Relaxed structures from a DFT study of these cases:
- tetrakis(dimethylamido)hafnium adsorbed on a full inhibitor layer of imidazole (bound by imidazole + OH* → C3H3N2* + H2O; 3.3 per nm²) on amorphous HfO2 with 6.7 OH per nm²
- the reaction O-H* + Hf(NMe2)4 → O-Hf(NMe2)3* + HNMe2 (Hf(NMe2)4 = tetrakis(dimethylamido)hafnium) at a full inhibitor layer of imidazole (bound by imidazole + OH* → C3H3N2* + H2O; 3.3 per nm²) on amorphous HfO2 with 6.7 OH per nm²
- the reaction Hf(NMe2)4 → HfC8H24N4(H)* (in which the surface's O-H bond parts, with what it took from the surface in brackets; Hf(NMe2)4 = tetrakis(dimethylamido)hafnium) at a full inhibitor layer of imidazole (bound by imidazole + OH* → C3H3N2* + H2O; 3.3 per nm²) on amorphous HfO2 with 6.7 OH per nm²
- the reaction [C3H3N2]H* + Hf(NMe2)4 → [C3H3N2]Hf(NMe2)3* + HNMe2 (Hf(NMe2)4 = tetrakis(dimethylamido)hafnium) at a full inhibitor layer of imidazole (bound by imidazole + OH* → C3H3N2* + H2O; 3.3 per nm²) on amorphous HfO2 with 6.7 OH per nm²
- tetrakis(dimethylamido)hafnium adsorbed on a full inhibitor layer of imidazole (bound by imidazole + OH* → C3H3N2* + H2O; 3.3 per nm²), less one molecule per cell, on amorphous HfO2 with 6.7 OH per nm²
- the reaction Hf(NMe2)4 → HfC8H24N4(H)* (in which the surface's O-H bond parts, with what it took from the surface in brackets; Hf(NMe2)4 = tetrakis(dimethylamido)hafnium) at a full inhibitor layer of imidazole (bound by imidazole + OH* → C3H3N2* + H2O; 3.3 per nm²), less one molecule per cell, on amorphous HfO2 with 6.7 OH per nm²
- the reaction O-H* + Hf(NMe2)4 → O-Hf(NMe2)3* + HNMe2 (Hf(NMe2)4 = tetrakis(dimethylamido)hafnium) at a full inhibitor layer of imidazole (bound by imidazole + OH* → C3H3N2* + H2O; 3.3 per nm²), less one molecule per cell, on amorphous HfO2 with 6.7 OH per nm²
- the reaction [C3H3N2]H* + Hf(NMe2)4 → [C3H3N2]Hf(NMe2)3* + HNMe2 (Hf(NMe2)4 = tetrakis(dimethylamido)hafnium) at a full inhibitor layer of imidazole (bound by imidazole + OH* → C3H3N2* + H2O; 3.3 per nm²), less one molecule per cell, on amorphous HfO2 with 6.7 OH per nm²

They can include metastable forms and reference structures, such as a clean host or a free molecule. Learned potentials proposed many of the starting structures, and made any amorphous part.

A slab (C17H44Hf29N10O60), relaxed in r2SCAN+rVV10 with the first 49 atoms held:
160
Lattice="11.0452 0 0 -0.3012 10.8186 0 0 0 32.5" pbc="T T F"
H 3.936 6.808 6
O 4.147 7.473 6.655
H 0.503 1.544 7.021
H 2.618 3.776 7.005
O 1.034 0.885 7.479
O 1.971 3.436 7.627
H 6.892 8.544 7.691
O 1.544 9.102 7.869
O 9.528 8.735 8.066
Hf 3.057 7.979 8.209
H 4.377 10.627 8.22
O 2.018 6.307 8.3
O 4.565 9.685 8.312
O 6.901 8.257 8.61
Hf -0.088 9.996 8.559
O 10.165 4.413 8.75
Hf 2.333 1.742 8.914
O 4.261 1.958 8.916
Hf 1.026 4.792 8.981
H 6.879 6.044 8.958
O 9.872 0.572 9.287
O 6.962 5.309 9.578
O 7.571 2.533 9.751
Hf 8.725 8.243 9.782
O 1.72 0.124 9.932
Hf 5.617 9.168 10.042
O 1.548 3.061 10.13
Hf 8.717 4.309 10.109
O 3.958 7.954 10.117
Hf 5.618 2.347 10.356
O 9.403 6.454 10.389
O 10.53 9.066 10.431
O 5.564 0.263 10.567
Hf 8.797 1.012 10.78
O 7.66 9.826 10.836
O 0.983 5.385 10.872
O 5.046 4.194 10.951
O 6.887 7.56 10.973
O 9.74 2.813 11.216
Hf 6.206 5.764 11.69
O 1.466 8.172 11.661
Hf 0.733 10.249 11.7
Hf -0.152 6.857 11.828
Hf 0.517 3.438 11.92
O 7.726 4.499 11.956
O 4.279 2.079 12.061
O 6.846 1.814 12.203
Hf 3.387 7.977 12.179
O 5.192 9.052 12.168
O 9.948 0.194 12.277
O 4.19 6.139 12.346
O 1.001 1.478 12.362
O 10.288 5.027 12.595
O 2.787 10.2 12.593
Hf 5.165 0.324 12.695
Hf 4.05 3.964 12.844
O 9.406 8.115 12.806
Hf 7.386 8.7 12.752
O 2.068 4.002 13.114
O 6.804 6.88 13.447
O 6.679 10.449 13.533
Hf 7.481 3.167 13.568
O 5.827 4.374 13.63
O 0.418 9.905 13.698
O 0.401 6.869 13.897
Hf 10.783 1.067 14.004
O -0.021 3.141 14.221
O 3.035 8.099 14.23
O 8.861 1.773 14.322
Hf 10.321 5.158 14.579
O 4.412 0.03 14.706
O 3.865 2.722 14.685
Hf 2.223 10.034 14.661
O 8.334 4.728 14.828
Hf 10.168 8.604 14.758
O 6.466 1.901 14.873
H 5.706 5.14 14.923
O 7.929 8.727 14.893
O 3.268 5.147 15.026
O 1.601 1.177 15.106
Hf 1.925 3.325 15.071
Hf 7.889 0.194 15.175
Hf 7.565 6.634 15.322
Hf 1.993 6.811 15.443
O 9.607 10.529 15.38
O 9.575 6.824 15.615
O 0.845 5.023 15.808
O 5.815 5.64 15.822
O 1.023 8.668 15.811
Hf 4.865 1.576 15.984
O 6.613 0.393 16.784
Hf 4.147 5.06 16.871
O 2.761 3.463 17.066
O 3.062 6.686 17.091
H 5.443 8.169 17.095
O 5.368 3.241 17.24
H 1.555 1.166 17.301
H 6.318 3.399 17.271
N 7.375 7.297 17.421
H 6.389 10.559 17.547
N 3.573 0.446 17.589
C 6.403 8.219 17.6
H 2.587 2.913 17.841
C 2.273 0.759 17.991
H 9.358 7.213 18.25
C 8.425 7.75 18.197
N 6.747 9.212 18.411
H 1.903 8.519 18.622
H 4.796 10.231 18.705
C 3.788 10.618 18.666
H 0.162 8.632 18.832
C 8.033 8.912 18.803
N 4.779 5.602 18.987
H 0.978 7.068 19.005
H 3.719 7.452 19.069
C 1.073 8.146 19.219
C 2.092 0.316 19.265
C 4.479 6.808 19.479
H 8.579 9.544 19.485
H 6.233 4.148 19.627
N 2.943 10.52 19.694
C 5.805 5.123 19.784
H 1.209 0.351 19.882
N 5.255 7.117 20.513
N 1.254 8.393 20.631
H 5.372 0.43 20.707
C 6.105 6.06 20.729
H 5.169 8.077 21.004
H 10.221 8.246 21.02
H 6.576 10.354 20.963
H 0.059 6.722 21.177
C 0.133 7.809 21.35
C 5.623 10.648 21.426
H 6.838 6.067 21.517
Hf 2.682 9.383 21.784
H 2.605 6.306 21.935
N 4.854 9.487 21.867
H -0.155 10.578 22.236
H 6.169 0.482 22.278
H 0.55 1.483 22.357
H 0.224 7.968 22.427
N 2.145 0.147 22.725
H 6.632 8.727 22.742
C 0.744 0.488 22.789
C 2.717 6.517 23.002
C 5.574 8.901 22.999
H 2.89 2.102 23.059
H 3.672 6.075 23.334
N 2.654 7.938 23.252
H 5.129 7.952 23.296
H 4.027 0.789 23.405
C 2.973 1.08 23.46
H 1.919 5.976 23.537
H 0.373 0.509 23.825
H 5.574 9.561 23.88
H 2.696 1.122 24.524
C 2.697 8.211 24.671
H 2.65 9.286 24.862
H 3.618 7.827 25.141
H 1.852 7.74 25.2

A slab (C17H44Hf29N10O60), relaxed in r2SCAN+rVV10 with the first 49 atoms held:
160
Lattice="11.0452 0 0 -0.3012 10.8186 0 0 0 32.5" pbc="T T F"
H 3.936 6.808 6
O 4.147 7.473 6.655
H 0.503 1.544 7.021
H 2.618 3.776 7.005
O 1.034 0.885 7.479
O 1.971 3.436 7.627
H 6.892 8.544 7.691
O 1.544 9.102 7.869
O 9.528 8.735 8.066
Hf 3.057 7.979 8.209
H 4.377 10.627 8.22
O 2.018 6.307 8.3
O 4.565 9.685 8.312
O 6.901 8.257 8.61
Hf -0.088 9.996 8.559
O 10.165 4.413 8.75
Hf 2.333 1.742 8.914
O 4.261 1.958 8.916
Hf 1.026 4.792 8.981
H 6.879 6.044 8.958
O 9.872 0.572 9.287
O 6.962 5.309 9.578
O 7.571 2.533 9.751
Hf 8.725 8.243 9.782
O 1.72 0.124 9.932
Hf 5.617 9.168 10.042
O 1.548 3.061 10.13
Hf 8.717 4.309 10.109
O 3.958 7.954 10.117
Hf 5.618 2.347 10.356
O 9.403 6.454 10.389
O 10.53 9.066 10.431
O 5.564 0.263 10.567
Hf 8.797 1.012 10.78
O 7.66 9.826 10.836
O 0.983 5.385 10.872
O 5.046 4.194 10.951
O 6.887 7.56 10.973
O 9.74 2.813 11.216
Hf 6.206 5.764 11.69
O 1.466 8.172 11.661
Hf 0.733 10.249 11.7
Hf -0.152 6.857 11.828
Hf 0.517 3.438 11.92
O 7.726 4.499 11.956
O 4.279 2.079 12.061
O 6.846 1.814 12.203
Hf 3.387 7.977 12.179
O 5.192 9.052 12.168
O 9.931 0.166 12.277
O 0.971 1.461 12.338
O 4.183 6.124 12.324
O 10.289 5.027 12.576
O 2.788 10.191 12.575
Hf 5.151 0.306 12.658
Hf 4.047 4.013 12.827
O 9.401 8.097 12.807
Hf 7.382 8.697 12.756
O 2.091 3.861 13.113
O 6.761 6.879 13.452
O 6.685 10.451 13.53
Hf 7.491 3.137 13.573
O 5.819 4.316 13.637
O 0.439 9.899 13.714
O 0.413 6.853 13.891
Hf 10.766 1.049 13.982
O -0.063 3.138 14.185
O 8.856 1.741 14.319
O 3.048 8.121 14.251
O 4.434 0.07 14.604
Hf 10.305 5.156 14.557
O 8.315 4.743 14.749
Hf 2.225 10.056 14.735
Hf 10.182 8.585 14.755
H 5.786 5.015 14.931
O 3.263 5.194 14.856
O 7.914 8.713 14.89
O 6.513 1.901 14.969
O 1.569 1.2 15.066
O 3.904 2.86 15.067
Hf 1.869 3.276 15.082
Hf 7.905 0.146 15.182
Hf 7.546 6.602 15.316
Hf 2.018 6.785 15.44
O 9.614 10.503 15.374
O 9.554 6.806 15.598
O 0.829 5.018 15.781
O 0.994 8.618 15.824
O 5.873 5.475 15.861
Hf 4.927 1.427 16.023
H 9.742 3.555 16.554
Hf 4.106 4.784 16.699
O 6.591 0.194 16.791
H 4.229 9.044 16.847
N 3.049 10.813 17.022
O 3.038 6.385 17.097
O 2.399 3.525 17.155
H 8.186 3.348 17.329
N 7.47 7.306 17.415
H 5.392 7.732 17.398
C 3.488 9.571 17.427
H 10.627 1.503 17.455
O 5.016 2.904 17.52
C 9.199 3.753 17.495
H 1.67 4.042 17.524
H 6.274 10.359 17.547
H 9.115 4.836 17.634
C 6.37 8.005 17.763
C 2.42 0.337 17.996
H 1.891 1.275 17.951
H 9.518 7.604 17.98
C 8.501 7.945 18.072
H 9.064 1.208 18.235
C 10.038 1.709 18.364
H 4.878 2.773 18.462
N 2.935 9.128 18.534
N 9.873 3.13 18.603
N 6.603 9.033 18.575
H 1.071 5.7 18.697
H 0.326 7.29 18.704
N 4.972 5.378 18.778
C 7.964 8.988 18.78
C 2.066 10.128 18.897
H 6.699 4.112 19.006
H 10.556 1.221 19.197
H 3.726 7.08 19.192
C 6.134 4.945 19.388
C 0.701 6.492 19.362
H 8.462 9.708 19.412
C 4.558 6.438 19.46
H 1.443 10.033 19.774
H 1.575 6.908 19.884
H 3.124 2.872 20.09
H 2.523 4.534 20.18
N 10.742 5.991 20.28
Hf 10.504 3.976 20.355
C 6.416 5.755 20.446
N 5.398 6.68 20.478
H 7.755 2.306 20.593
H 9.721 7.814 20.594
C 2.54 3.577 20.705
N 1.202 3.082 20.939
H 1.803 1.063 21.124
H 7.236 5.756 21.143
H 5.355 7.501 21.059
C 10.244 7.028 21.155
C 7.922 2.613 21.628
H 3.094 3.725 21.647
C 1.224 1.827 21.663
N 9.085 3.467 21.716
H 0.016 7.508 21.717
H 0.209 1.443 21.809
H 9.54 6.613 21.881
H 7.011 3.122 21.979
H 8.041 1.705 22.24
H 1.683 1.939 22.658
C 9.372 3.861 23.081
H 10.3 4.444 23.133
H 8.571 4.484 23.509
H 9.499 2.99 23.741

A slab (C17H44Hf29N10O60), relaxed in r2SCAN+rVV10 with the first 49 atoms held:
160
Lattice="11.0452 0 0 -0.3012 10.8186 0 0 0 32.5" pbc="T T F"
H 3.936 6.808 6
O 4.147 7.473 6.655
H 0.503 1.544 7.021
H 2.618 3.776 7.005
O 1.034 0.885 7.479
O 1.971 3.436 7.627
H 6.892 8.544 7.691
O 1.544 9.102 7.869
O 9.528 8.735 8.066
Hf 3.057 7.979 8.209
H 4.377 10.627 8.22
O 2.018 6.307 8.3
O 4.565 9.685 8.312
O 6.901 8.257 8.61
Hf -0.088 9.996 8.559
O 10.165 4.413 8.75
Hf 2.333 1.742 8.914
O 4.261 1.958 8.916
Hf 1.026 4.792 8.981
H 6.879 6.044 8.958
O 9.872 0.572 9.287
O 6.962 5.309 9.578
O 7.571 2.533 9.751
Hf 8.725 8.243 9.782
O 1.72 0.124 9.932
Hf 5.617 9.168 10.042
O 1.548 3.061 10.13
Hf 8.717 4.309 10.109
O 3.958 7.954 10.117
Hf 5.618 2.347 10.356
O 9.403 6.454 10.389
O 10.53 9.066 10.431
O 5.564 0.263 10.567
Hf 8.797 1.012 10.78
O 7.66 9.826 10.836
O 0.983 5.385 10.872
O 5.046 4.194 10.951
O 6.887 7.56 10.973
O 9.74 2.813 11.216
Hf 6.206 5.764 11.69
O 1.466 8.172 11.661
Hf 0.733 10.249 11.7
Hf -0.152 6.857 11.828
Hf 0.517 3.438 11.92
O 7.726 4.499 11.956
O 4.279 2.079 12.061
O 6.846 1.814 12.203
Hf 3.387 7.977 12.179
O 5.192 9.052 12.168
O 9.934 0.167 12.276
O 0.974 1.462 12.34
O 4.183 6.124 12.324
O 10.289 5.027 12.576
O 2.788 10.19 12.577
Hf 5.153 0.306 12.658
Hf 4.047 4.012 12.828
O 9.401 8.097 12.808
Hf 7.383 8.695 12.757
O 2.09 3.865 13.113
O 6.762 6.878 13.453
O 6.687 10.451 13.529
Hf 7.493 3.138 13.571
O 5.821 4.318 13.636
O 0.439 9.898 13.714
O 0.414 6.852 13.891
Hf 10.768 1.049 13.981
O -0.063 3.138 14.186
O 8.857 1.74 14.316
O 3.048 8.121 14.252
O 4.436 0.068 14.604
Hf 10.306 5.155 14.556
O 8.316 4.742 14.748
Hf 2.226 10.056 14.734
Hf 10.183 8.584 14.757
H 5.788 5.013 14.927
O 3.264 5.195 14.856
O 7.913 8.711 14.893
O 6.515 1.904 14.968
O 1.569 1.199 15.066
O 3.904 2.857 15.054
Hf 1.871 3.275 15.08
Hf 7.906 0.146 15.182
Hf 7.547 6.601 15.317
Hf 2.017 6.785 15.441
O 9.614 10.502 15.373
O 9.555 6.804 15.598
O 0.829 5.017 15.783
O 0.994 8.618 15.825
O 5.874 5.471 15.859
Hf 4.93 1.431 16.019
H 9.694 3.545 16.545
Hf 4.108 4.788 16.697
O 6.592 0.194 16.789
H 4.226 9.051 16.832
N 3.356 0.004 17.024
O 3.041 6.388 17.097
O 2.403 3.526 17.153
H 10.632 1.483 17.404
H 8.164 3.302 17.36
N 7.472 7.294 17.422
H 5.401 7.75 17.389
C 3.494 9.58 17.423
O 5.014 2.902 17.522
C 9.175 3.721 17.503
H 1.671 4.043 17.517
H 6.282 10.362 17.547
H 9.077 4.799 17.662
C 6.381 8.01 17.76
C 2.435 0.349 18.006
H 1.907 1.286 17.967
H 9.52 7.562 18
C 8.508 7.919 18.085
H 9.084 1.169 18.206
C 10.058 1.674 18.325
H 4.788 2.76 18.445
N 2.948 9.135 18.534
N 9.886 3.091 18.585
N 6.623 9.036 18.572
H 1.08 5.697 18.703
N 4.967 5.372 18.781
H 0.347 7.29 18.766
C 7.982 8.971 18.787
C 2.087 10.137 18.907
H 6.671 4.079 19.025
H 10.591 1.179 19.143
H 3.742 7.093 19.185
C 6.122 4.927 19.397
C 0.713 6.465 19.394
H 8.487 9.685 19.421
C 4.566 6.443 19.457
H 1.473 10.044 19.791
H 1.585 6.855 19.938
H 3.098 2.739 20.087
H 2.515 4.411 20.11
Hf 10.504 3.92 20.347
N 10.743 5.938 20.287
H 7.796 2.218 20.506
C 6.412 5.738 20.451
N 5.408 6.679 20.475
H 9.721 7.754 20.641
C 2.529 3.477 20.677
N 1.188 3.008 20.952
H 7.231 5.732 21.149
H 5.374 7.502 21.052
H 1.759 0.99 21.247
C 10.238 6.952 21.184
C 7.924 2.521 21.547
H 3.097 3.663 21.603
C 1.206 1.798 21.748
N 9.067 3.396 21.679
H 0.005 7.416 21.766
H 0.189 1.444 21.938
H 6.994 3.01 21.874
H 9.527 6.52 21.893
H 8.04 1.61 22.154
H 1.69 1.962 22.724
C 9.31 3.783 23.054
H 10.219 4.392 23.133
H 8.482 4.376 23.471
H 9.449 2.908 23.708

A slab (C17H44Hf29N10O60), relaxed in r2SCAN+rVV10 with the first 49 atoms held:
160
Lattice="11.0452 0 0 -0.3012 10.8186 0 0 0 32.5" pbc="T T F"
H 3.936 6.808 6
O 4.147 7.473 6.655
H 0.503 1.544 7.021
H 2.618 3.776 7.005
O 1.034 0.885 7.479
O 1.971 3.436 7.627
H 6.892 8.544 7.691
O 1.544 9.102 7.869
O 9.528 8.735 8.066
Hf 3.057 7.979 8.209
H 4.377 10.627 8.22
O 2.018 6.307 8.3
O 4.565 9.685 8.312
O 6.901 8.257 8.61
Hf -0.088 9.996 8.559
O 10.165 4.413 8.75
Hf 2.333 1.742 8.914
O 4.261 1.958 8.916
Hf 1.026 4.792 8.981
H 6.879 6.044 8.958
O 9.872 0.572 9.287
O 6.962 5.309 9.578
O 7.571 2.533 9.751
Hf 8.725 8.243 9.782
O 1.72 0.124 9.932
Hf 5.617 9.168 10.042
O 1.548 3.061 10.13
Hf 8.717 4.309 10.109
O 3.958 7.954 10.117
Hf 5.618 2.347 10.356
O 9.403 6.454 10.389
O 10.53 9.066 10.431
O 5.564 0.263 10.567
Hf 8.797 1.012 10.78
O 7.66 9.826 10.836
O 0.983 5.385 10.872
O 5.046 4.194 10.951
O 6.887 7.56 10.973
O 9.74 2.813 11.216
Hf 6.206 5.764 11.69
O 1.466 8.172 11.661
Hf 0.733 10.249 11.7
Hf -0.152 6.857 11.828
Hf 0.517 3.438 11.92
O 7.726 4.499 11.956
O 4.279 2.079 12.061
O 6.846 1.814 12.203
Hf 3.387 7.977 12.179
O 5.192 9.052 12.168
O 9.958 0.172 12.262
O 0.995 1.48 12.353
O 4.187 6.13 12.354
O 10.28 5.03 12.58
O 2.791 10.197 12.579
Hf 5.143 0.307 12.68
O 9.41 8.105 12.81
Hf 7.384 8.7 12.752
Hf 4.052 3.965 12.852
O 2.066 3.97 13.116
O 6.792 6.876 13.449
O 6.698 10.459 13.522
Hf 7.488 3.153 13.57
O 5.822 4.343 13.66
O 0.449 9.908 13.716
O 0.423 6.851 13.89
Hf 10.767 1.053 13.98
O -0.047 3.147 14.194
O 8.858 1.751 14.308
O 3.064 8.12 14.255
O 4.464 0.032 14.625
Hf 10.314 5.159 14.557
Hf 10.196 8.595 14.747
Hf 2.26 10.073 14.724
O 3.821 2.689 14.751
O 8.337 4.741 14.789
O 7.918 8.719 14.886
O 6.52 1.93 14.967
Hf 1.894 3.269 15.036
O 3.276 5.107 14.985
H 5.765 5.09 14.953
O 1.542 1.205 15.082
Hf 7.887 0.168 15.178
Hf 7.572 6.632 15.316
Hf 2.031 6.815 15.443
O 9.604 10.508 15.36
O 9.579 6.818 15.608
O 0.836 5.031 15.807
O 1.008 8.62 15.824
O 5.86 5.581 15.869
Hf 4.911 1.552 16.02
H 9.476 3.051 16.642
O 6.568 0.235 16.791
Hf 4.162 4.889 16.802
N 3.199 0.016 16.998
H 1.589 4.365 17.142
O 3.005 6.506 17.125
O 4.852 3.048 17.322
O 2.258 3.651 17.313
H 4.352 9.302 17.253
H 1.308 0.962 17.395
N 7.496 7.383 17.406
H 5.417 7.794 17.395
H 9.831 0.687 17.475
H 10.157 4.392 17.59
C 3.447 9.748 17.628
H 6.278 10.431 17.556
C 9.726 3.392 17.661
C 2.067 0.286 17.767
C 6.389 8.049 17.792
H 9.545 7.678 17.985
C 8.52 7.989 18.105
H 8.763 3.485 18.191
H 0.669 5.743 18.17
N 10.61 2.466 18.34
C 9.953 1.177 18.452
N 6.606 9.024 18.672
N 2.794 9.332 18.699
C 1.721 10.176 18.779
H 8.951 1.283 18.898
N 4.913 5.517 18.882
C 7.968 8.977 18.88
H 4.348 0.76 19.018
H 10.528 0.495 19.079
H 4.122 3.108 19.089
H 6.681 4.324 19.088
C 0.645 5.906 19.247
Hf 1.367 2.865 19.258
H 3.597 7.167 19.277
H 1.284 6.777 19.442
C 6.11 5.157 19.465
H 10.659 6.175 19.522
C 4.461 6.574 19.547
H 0.97 10.054 19.544
H 8.456 9.654 19.563
C 4.539 1.362 19.898
H 5.602 1.625 19.92
N 3.716 2.588 19.881
N 1.083 4.738 19.997
C 6.378 6.01 20.493
N 5.312 6.879 20.537
H 4.316 0.764 20.779
H 10.102 2.788 20.906
N 0.922 1.796 20.962
H 3.555 4.351 21.029
C 3.95 3.342 21.126
H 5.262 7.729 21.074
H 7.212 6.086 21.167
H 2.536 0.515 21.352
H 5.019 3.399 21.354
C 1.023 5.043 21.415
H 10.033 1.128 21.522
C 10.638 2.047 21.502
H 0.011 5.359 21.711
H 1.701 5.873 21.665
C 1.588 0.819 21.785
H 3.441 2.841 21.95
H 0.676 10.727 21.898
H 1.3 4.179 22.017
H 10.694 2.42 22.536
H 1.774 1.195 22.806

A slab (C15H37Hf29N9O60), relaxed in r2SCAN+rVV10 with the first 49 atoms held:
150
Lattice="11.0452 0 0 -0.3012 10.8186 0 0 0 32.5" pbc="T T F"
H 3.936 6.808 6
O 4.147 7.473 6.655
H 0.503 1.544 7.021
H 2.618 3.776 7.005
O 1.034 0.885 7.479
O 1.971 3.436 7.627
H 6.892 8.544 7.691
O 1.544 9.102 7.869
O 9.528 8.735 8.066
Hf 3.057 7.979 8.209
H 4.377 10.627 8.22
O 2.018 6.307 8.3
O 4.565 9.685 8.312
O 6.901 8.257 8.61
Hf -0.088 9.996 8.559
O 10.165 4.413 8.75
Hf 2.333 1.742 8.914
O 4.261 1.958 8.916
Hf 1.026 4.792 8.981
H 6.879 6.044 8.958
O 9.872 0.572 9.287
O 6.962 5.309 9.578
O 7.571 2.533 9.751
Hf 8.725 8.243 9.782
O 1.72 0.124 9.932
Hf 5.617 9.168 10.042
O 1.548 3.061 10.13
Hf 8.717 4.309 10.109
O 3.958 7.954 10.117
Hf 5.618 2.347 10.356
O 9.403 6.454 10.389
O 10.53 9.066 10.431
O 5.564 0.263 10.567
Hf 8.797 1.012 10.78
O 7.66 9.826 10.836
O 0.983 5.385 10.872
O 5.046 4.194 10.951
O 6.887 7.56 10.973
O 9.74 2.813 11.216
Hf 6.206 5.764 11.69
O 1.466 8.172 11.661
Hf 0.733 10.249 11.7
Hf -0.152 6.857 11.828
Hf 0.517 3.438 11.92
O 7.726 4.499 11.956
O 4.279 2.079 12.061
O 6.846 1.814 12.203
Hf 3.387 7.977 12.179
O 5.192 9.052 12.168
O 9.953 0.176 12.27
O 0.982 1.49 12.371
O 4.18 6.133 12.356
O 10.26 5.02 12.572
O 2.781 10.198 12.568
Hf 5.149 0.312 12.678
Hf 7.386 8.704 12.742
O 9.422 8.094 12.808
Hf 4.03 3.96 12.853
O 2.047 3.962 13.125
O 6.786 6.882 13.449
O 6.711 10.465 13.493
Hf 7.457 3.149 13.576
O 5.804 4.346 13.658
O 0.447 9.91 13.715
O 0.443 6.803 13.905
Hf 10.766 1.06 13.993
O 8.863 1.766 14.31
O -0.043 3.177 14.295
O 3.083 8.132 14.267
Hf 10.252 5.153 14.534
O 4.474 0.026 14.594
O 3.832 2.684 14.741
Hf 10.198 8.6 14.744
Hf 2.268 10.097 14.725
O 8.305 4.755 14.795
O 6.514 1.894 14.94
O 7.907 8.735 14.86
O 3.196 5.102 14.999
H 5.723 5.131 14.983
O 1.548 1.18 15.097
Hf 1.925 3.234 15.103
Hf 7.885 0.165 15.16
Hf 7.524 6.67 15.326
O 9.602 10.508 15.357
Hf 2.072 6.851 15.456
O 9.539 6.828 15.583
O 0.988 8.619 15.829
O 5.805 5.623 15.886
Hf 4.921 1.54 16.041
O 0.701 5.122 15.971
O 6.586 0.219 16.778
Hf 4.119 4.803 16.83
H 4.441 9.172 16.823
N 3.009 10.747 16.928
H 10.419 2.453 17.036
H 0.512 5.14 16.973
O 2.356 3.482 17.136
O 2.983 6.457 17.154
O 4.996 3.036 17.291
N 7.486 7.558 17.377
C 3.643 9.617 17.395
H 10.457 0.742 17.482
H 6.261 10.433 17.549
H 5.39 7.714 17.648
H 9.544 8.103 17.721
H 1.628 0.958 17.768
H 9.312 5.748 17.765
C 2.348 0.172 17.894
C 10.229 1.747 17.859
C 6.367 8.075 17.925
C 8.509 8.286 17.956
H 9.147 1.793 18.068
H 0.414 7.274 18.209
H 9.358 4.118 18.463
N 3.187 9.17 18.545
C 9.7 5.145 18.591
N 0.114 5.205 18.653
N 6.576 9.054 18.803
C 7.946 9.18 18.827
Hf 1.325 3.562 18.853
N 4.853 5.372 18.928
C 2.175 10.038 18.867
N -0.029 2.081 19.033
C 0.583 6.544 19.011
H 6.399 3.916 19.179
H 1.658 6.549 19.19
H 3.815 7.228 19.277
C 5.976 4.842 19.533
H 9.254 5.542 19.511
H 8.434 9.907 19.459
C 4.564 6.498 19.569
H 10.918 0.121 19.806
H 3.428 1.895 19.802
H 1.602 9.915 19.774
H 0.06 6.902 19.908
C 10.765 1.163 20.121
H 9.729 1.246 20.481
N 2.435 3.614 20.528
C 6.365 5.669 20.544
N 5.447 6.695 20.559
C 3.442 2.575 20.662
H 4.453 2.999 20.721
H 0.388 1.372 20.959
H 5.531 7.565 21.058
H 7.185 5.621 21.239
H 1.722 5.35 21.467
H 3.271 1.97 21.564
C 2.469 4.566 21.614
H 3.454 5.047 21.693
H 2.262 4.079 22.578
